Computed values

Compound  Symmetry  System  Functional  Remark  A_iso(⁵¹V) [MHz]  b(⁵¹V) (A_∥ = a + 2b) [MHz]
diamond cubic Si  Fd-3m  interstitial vanadium (V, which isn't a vacancy), charge 0, spin 5/2, about Td symmetry, nucleus: V with 10 Si at 2.49 to 2.73 Å, part of the defect and with the most spin  r2SCAN on HSE06 geometries  transition-metal guests' couplings missed their lab check; the ground state is unsure; the orbital term is left out, and may be large  -8.26  0.00